According to MS2, Ba2TiTaO6 in P4/mmm has a mean density of states in a window of roughly ±0.2 eV centred on E_F of 0.225 states/eV per atom.

According to DFT-PBE, rhombohedral ordered NaTa0.5Nb0.5O3 in R3, no. 146 (-1.5% biaxial strain in the (0001) plane) has a computed energy band gap of 2.89 eV.

According to GLLB-SC, Ga2B2N3P in Pmm2 (at 2 GPa) has an electron effective mass m* of 0.37 mₑ.

According to GFN1-xTB (tight binding), orthorhombic Ge8SiC in Imm2, no. 44 has a mean density of states in a window of roughly ±0.2 eV centred on E_F of 0.057 states/eV per atom.